DFT results

| formula | space group | case | method | remark | substitution energy [eV] |
|---|---|---|---|---|---|
| monoclinic Ba3Mg2Al7 | C2/m | Li(Mg) center, 1 out of 6 | GGA-PBEsol | doubtful | -0.07 |
| Sn2SSe2Te | C2/m | Sb substituting for Te, 1 in 4 | r2SCAN+rVV10+SOC | doubtful: it includes the strain energy of another functional's geometry | 1.17 |
| Sc6Al2CN | I4/mmm | Co substituting for Al, 1 in 6 | PET-OMat-S (machine-learned potential) | - | 2.23 |
| rhombohedral ordered Cd0.2Hg0.4Zn0.4S | R3m | Bi(Cd) center, 1 out of 4 | PET-OMAD-S (machine-learned potential) | - | 1.46 |
| tetragonal Mg3Sc4Cu | P4/mmm | Cd(Mg) center (13-fold site), 1 out of 12 | r2SCAN meta-GGA | - | -0.60 |
| monoclinic Rh5PtAl6 | C2/m | Sn(Al) center (next to 6 Al, 1 Pt and 7 Rh), 1 out of 18 | HSE06 hybrid DFT | doubtful: it includes the strain energy of another functional's geometry | 2.09 |
| BS2 | P21/c | C substituting for B (site 2 of 2), 1 in 8 | PBEsol+D3 | doubtful: it includes the strain energy of another functional's geometry | 3.10 |
| hexagonal TaNbCAs | P-6m2 | Ga(As) center (next to 6 Nb), 1 out of 8 | AM05 | doubtful: it includes the strain energy of another functional's geometry | 0.56 |
| Sr3CaFe4O12 | P4/mmm | Ru substituting for Fe, 1 in 8 | r2SCAN+rVV10 | doubtful: it includes the strain energy of another functional's geometry | 1.17 |
| orthorhombic KHgC2N2I | Cmcm | Ba(K) center, 1 out of 6 | PET-MAD-S 1.6 (machine-learned potential) | - | -2.69 |
| chalcopyrite copper gallium telluride | - | Mn(Ga) center, 1 out of 10 | GGA-PBEsol | - | 0.98 |
| tetragonal Ru2Ir9Co | P4/mmm | Ga(Co) center, 1 out of 4 | GGA-PBEsol | - | -0.45 |
| orthorhombic ZrSnS3Se | Pmn21 | Ga(Sn) center, 1 out of 4 | mBEEF | doubtful: it includes the strain energy of another functional's geometry | 0.76 |
| hexagonal InGaS3 | P61 | Ru(In) center, 1 out of 6 | GGA-PBEsol | doubtful | 1.89 |
| trigonal ordered Cs0.5Rb0.5CdP | P-3m1 | Ge(P) center, 1 out of 8 | HSE06 hybrid DFT | - | 1.64 |
| L12 PdCu3 | Pm-3m | Ge substituting for Pd, 1 in 8 | GGA-PBEsol | - | -0.03 |
| tetragonal Ti2Ni2Al | P4/mbm | Ag(Ni) center, 1 out of 12 | HSE06 hybrid DFT | doubtful: it includes the strain energy of another functional's geometry | 1.55 |
| Pt7Cu | Fm-3m | Sb substituting for Cu, 1 in 4 | optB88-vdW | doubtful: it includes the strain energy of another functional's geometry | -0.21 |
| TaWS2Se2 | - | Br(Se) center (next to 1 Ta and 2 W) in a sheet, 1 out of 12 | r2SCAN meta-GGA | - | -0.11 |
| normal spinel magnesium aluminum oxide | - | Zn(Al) center, 1 out of 16 | MACE-MPA-0 (machine-learned potential) | - | 4.79 |
| TaW2Mo3 | P4/mmm | Sn substituting for Ta, 1 in 4 | r2SCAN meta-GGA | - | 1.27 |
| rhombohedral Ga4Al3P2As5 | R3m | Fe(Ga) center (site 3 of 4), 1 out of 12 | r2SCAN+rVV10 | - | 1.73 |
| trigonal Pd2In3 | P-3m1 | Mn(Pd) center, 1 out of 12 | HSE06 hybrid DFT | - | 1.73 |
| tetragonal LiTl4F5 | I4/m | O(F) center (2-fold site), 1 out of 15 | GGA-PBEsol | - | 3.43 |
| ZrPdSi | Pnma | Bi substituting for Zr, 1 in 8 | r2SCAN-L | doubtful: it includes the strain energy of another functional's geometry | 3.97 |
| ZnInGa3 | P1 | Cd substituting for Zn, 1 in 5 | PET-OMAD-S (machine-learned potential) | - | 0.16 |
| Li2Sn2Se3 | P-1 | Mg substituting for Li, 1 in 10 | r2SCAN meta-GGA | doubtful: the cells may differ in a second way, such as a distortion that only some of them made, so their differences needn't come from the stated change | 0.69 |
| rhombohedral V2Mo2Al3 | R-3m | W(Mo) center, 1 out of 8 | DFT-LDA | doubtful: it includes the strain energy of another functional's geometry | 0.26 |
| famatinite Cu3SbS4 | I-42m | Bi(Sb) center, 1 out of 4 | r2SCAN meta-GGA | - | 0.23 |
| rhombohedral Ba3Ta2O8 | R-3m | W(Ta) center, 1 out of 4 | DFT-LDA | doubtful: it includes the strain energy of another functional's geometry | 3.71 |
| stannite Cu₂HgSnTe₄ | - | B substitutional on Cu, 1 out of 8 | SevenNet-l3i5 (machine-learned potential) | - | 1.83 |
| tetragonal Ba2Pd4CuSn3 | P-4m2 | Sr(Ba) center, 1 out of 8 | GGA-PBEsol | - | -0.07 |